At the PBEsol level, a neutral Te vacancy (site 1 of 3) in SnGe4S2Te3 (Cm) (30-atom cell, from the pure elements) shows a formation energy E_f of 1.9 eV.
According to PET-OMat-S (machine-learned potential), Au on the Mg site in MgHfN2 (I4_1/amd) (1 in 8) has a ΔE_sub of 5.1 eV.
At the PBEsol+DMFT level, Mn substituting for Co (site 1 of 2) in Co4NiSi10 (I4/mmm) (12.5% Mn) shows a largest local d moment surviving at long times in the paramagnet of 1.094 μ_B and a largest instantaneous d-shell magnetic moment of 1.980 μ_B.
According to r2SCAN, an Y3C2(11-20) slab (R-3m) (9.0 Å film) has a calculated band gap Eg of 0.0 eV.
According to HSE06, neutral interstitial Pt in Pt3CuAl6 (P3m1) (40-atom cell, from the pure elements) (remark: doubtful: it includes the strain energy of another functional's geometry) has a formation energy E_f of -1.9 eV.
At the HSE06 level, a neutral vacant Cu site (site 1 of 2) in Y2Cu3Si (Fmmm) (36-atom cell, from the pure elements) (remark: doubtful: it includes the strain energy of another functional's geometry) shows a formation energy E_f of 1.0 eV.
According to PBEsol, the (100) surface of Zr4NbN4 (I4/m) (3.5 Å film) has an E_vac − EF of 2.9 eV.
According to PBEsol, ZrCoSi (P21/m) has a density of states within about 0.4 eV of the Fermi energy of 0.725 states/eV per atom, a Hill shear modulus of 86.50 GPa, a Young's modulus (Voigt–Reuss–Hill average) of 224.4 GPa, a Voigt-Reuss-Hill Poisson ratio ν_VRH of 0.297, a longitudinal sound speed in the polycrystalline material of 6.611 km/s and a speed of sound (shear waves, polycrystal) of 3.551 km/s.
According to r²SCAN+SOC, Ta on the Nb site (site 2 of 3) in Nb5Ir4Zn (P4/mmm) (1 in 20) has a density of states within about 0.4 eV of the Fermi energy of 0.781 states/eV per atom.
According to r2SCAN, Sn on the Au site in CuAuO2 (I4_122) (1 in 8) has a ΔE_sub of -2.1 eV.
At the rVV10 level, a sheet of SnTe (Pnma) (2 layers) shows a cleaving energy of 0.5 J/m2.
According to HSE12s, MnGa12 (Im-3) has a density of states within about 0.4 eV of the Fermi energy of 0.328 states/eV per atom, a degree of spin polarisation around EF of -3.93 % and a highest spin moment of any atom of 4.015 μ_B.